DFT results

BaHfSb2S2 (P4mm) by DFT-PBE → volume 26.1 Å³/atom
tetragonal B$_{2}$AsN (P$\bar{4}$m2) by DFT-PBEsol → volume 9.5 Å³/atom